Computed values

Calculations on 2H-WS2 (P63/mmc) with Zr on 4.17% of the W sites (7.7×10²⁰ cm⁻³) (bulk layered crystal, periodic array of neutral dopants, at the undoped r2SCAN+rVV10 lattice, no spin-orbit coupling) with LAK on r²SCAN+rVV10 geometries (remark: not checked against measurements; its carriers just fill a band of the ordered array, and might be free in a random alloy) yield a doping-induced valence band edge shift (aligned at the host cores) of 0.145 eV, a fraction of spectral weight preserved at the valence band edge of 88 %, a Zr-projected weight of the valence-band edge of 3.5 %, an energy shift of the bottom of the conduction band on doping, with the cores of the host atoms lined up of 0.047 eV, a spectral weight retained by the conduction band edge of 95 % and a projection of the CBM state onto Zr of 0.5 %. With LAK on r²SCAN geometries, we obtain for R3m InGaZnO4 with 11.1% of the Zn atoms replaced by Ce (1.4×10²¹ cm⁻³) (Ga/Zn layer-ordered crystal, periodic neutral dopants, pristine r2SCAN cell, no SOC) (remark: not checked against measurements) a doping-induced valence band edge shift (aligned at the host cores) of -0.190 eV, a fraction of spectral weight preserved at the valence band edge of 79 %, a Ce-projected weight of the valence-band edge of 0.4 %, a minority-spin VBM minus majority-spin VBM of 0.001 eV, an energy shift of the bottom of the conduction band on doping, with the cores of the host atoms lined up of 0.047 eV and a spectral weight retained by the conduction band edge of 94 %. Calculations on iodine-doped 2H-MoSe2 (P63/mmc) at a doping concentration of 2.0×10²¹ cm⁻³ (6.25% of Se sites) (ordered uncharged dopants in a bulk layered crystal, r2SCAN+rVV10-optimized lattice of the undoped material, spin-orbit effects ignored) with HSE06 on r²SCAN+rVV10 geometries (remark: not checked against measurements; its carriers are neither clearly free nor bound) yield a doping-induced valence band edge shift (aligned at the host cores) of -0.026 eV, a fraction of spectral weight preserved at the valence band edge of 94 % and an I-projected weight of the valence-band edge of 0.4 %. With TASK on r²SCAN+rVV10 geometries, we obtain for 2H-WSe2 (P63/mmc) with a substitutional Os_W density of 6.7×10²⁰ cm⁻³ (4.17% of the W sublattice) (3D bulk layered phase, charge-neutral ordered dopants, undoped r2SCAN+rVV10 cell, mm2 dopant site, no spin-orbit) (remark: not checked against measurements) a doping-induced valence band edge shift (aligned at the host cores) of -0.088 eV, a fraction of spectral weight preserved at the valence band edge of 87 %, an Os-projected weight of the valence-band edge of 4.7 %, an energy shift of the bottom of the conduction band on doping, with the cores of the host atoms lined up of 0.008 eV, a spectral weight retained by the conduction band edge of 75 % and a projection of the CBM state onto Os of 2.9 %. With TASK on r²SCAN geometries, we obtain for heavily carbon-doped BAs (F-43m, 1.1×10²¹ dopant atoms/cm³ on 3.12% of the boron sites) (neutral dopants in a periodic supercell, undoped r2SCAN lattice parameters, without SOC) (remark: not checked against measurements; its carriers are neither clearly free nor bound) a doping-induced valence band edge shift (aligned at the host cores) of -0.073 eV, a fraction of spectral weight preserved at the valence band edge of 99 %, a C-projected weight of the valence-band edge of 1.5 %, an energy shift of the bottom of the conduction band on doping, with the cores of the host atoms lined up of -0.145 eV, a spectral weight retained by the conduction band edge of 89 % and a projection of the CBM state onto C of 6.4 %. Calculations on Mg-doped AlAs (F-43m, 3.4×10²⁰ cm⁻³, 1.56% of Al sites substituted) (neutral dopants in a periodic supercell, undoped r2SCAN lattice parameters, without SOC) with LAK on r²SCAN geometries (remark: not checked against measurements) yield a doping-induced valence band edge shift (aligned at the host cores) of 0.060 eV, a fraction of spectral weight preserved at the valence band edge of 89 %, a Mg-projected weight of the valence-band edge of 0.8 %, an energy shift of the bottom of the conduction band on doping, with the cores of the host atoms lined up of 0.025 eV, a spectral weight retained by the conduction band edge of 99 % and a projection of the CBM state onto Mg of 0.2 %. With r2SCAN, we obtain for Ge-doped AlSb (F-43m, 5.4×10²⁰ cm⁻³, 3.12% of Sb sites substituted) (regular array of uncharged dopant atoms, r2SCAN+rVV10-optimized cell of the undoped host, spin-orbit effects omitted) (remark: not checked against measurements) a doping-induced valence band edge shift (aligned at the host cores) of 0.074 eV, a fraction of spectral weight preserved at the valence band edge of 99 %, a Ge-projected weight of the valence-band edge of 3.4 %, an energy shift of the bottom of the conduction band on doping, with the cores of the host atoms lined up of 0.045 eV, a spectral weight retained by the conduction band edge of 100 % and a projection of the CBM state onto Ge of 0.6 %. Calculations on Be-doped GaSb (F-43m, 2.7×10²⁰ cm⁻³, 1.56% of Ga sites substituted) (regular array of uncharged dopant atoms, r2SCAN+rVV10-optimized cell of the undoped host, spin-orbit effects omitted) with LAK on r²SCAN geometries (remark: not checked against measurements) yield a doping-induced valence band edge shift (aligned at the host cores) of 0.027 eV, a fraction of spectral weight preserved at the valence band edge of 99 %, a Be-projected weight of the valence-band edge of 0.3 %, an energy shift of the bottom of the conduction band on doping, with the cores of the host atoms lined up of 0.033 eV, a spectral weight retained by the conduction band edge of 98 % and a projection of the CBM state onto Be of 0.2 %. With HSE06 on r²SCAN geometries, we obtain for Bi-doped InSb (F-43m, 9.0×10²⁰ cm⁻³, 6.25% of Sb sites substituted) (regular array of uncharged dopant atoms, r2SCAN+rVV10-optimized cell of the undoped host, spin-orbit effects omitted) (remark: not checked against measurements) a doping-induced valence band edge shift (aligned at the host cores) of 0.033 eV, a fraction of spectral weight preserved at the valence band edge of 99 %, a Bi-projected weight of the valence-band edge of 5.1 %, an energy shift of the bottom of the conduction band on doping, with the cores of the host atoms lined up of -0.051 eV, a spectral weight retained by the conduction band edge of 99 % and a projection of the CBM state onto Bi of 2.9 %. With LAK on r²SCAN geometries, we obtain for R3m InGaZnO4 with 11.1% of the Zn atoms replaced by V (1.4×10²¹ cm⁻³) (Ga/Zn layer-ordered crystal, periodic neutral dopants, pristine r2SCAN cell, no SOC) (remark: not checked against measurements) a doping-induced valence band edge shift (aligned at the host cores) of -0.184 eV, a fraction of spectral weight preserved at the valence band edge of 70 %, a V-projected weight of the valence-band edge of 0.7 %, a minority-spin VBM minus majority-spin VBM of 0.008 eV, an energy shift of the bottom of the conduction band on doping, with the cores of the host atoms lined up of 0.015 eV and a spectral weight retained by the conduction band edge of 99 %. Calculations on MgZnO2 (Pmc21) with In on 12.5% of the Mg sites (2.6×10²¹ cm⁻³) (ordered alloy, periodic array of neutral dopants, at the undoped r2SCAN lattice, no spin-orbit coupling) with LAK on r²SCAN geometries (remark: not checked against measurements) yield a doping-induced valence band edge shift (aligned at the host cores) of -0.071 eV, a fraction of spectral weight preserved at the valence band edge of 97 %, an In-projected weight of the valence-band edge of 0.5 %, an energy shift of the bottom of the conduction band on doping, with the cores of the host atoms lined up of -0.484 eV, a spectral weight retained by the conduction band edge of 93 % and a projection of the CBM state onto In of 17 %. Calculations on Sc-doped InSb (F-43m, 4.5×10²⁰ cm⁻³, 3.12% of In sites substituted) (regular array of uncharged dopant atoms, r2SCAN+rVV10-optimized cell of the undoped host, spin-orbit effects omitted) with HSE06 on r²SCAN geometries (remark: not checked against measurements) yield a doping-induced valence band edge shift (aligned at the host cores) of -0.074 eV, a fraction of spectral weight preserved at the valence band edge of 95 %, a Sc-projected weight of the valence-band edge of 2.8 %, an energy shift of the bottom of the conduction band on doping, with the cores of the host atoms lined up of 0.088 eV, a spectral weight retained by the conduction band edge of 94 % and a projection of the CBM state onto Sc of 0.3 %.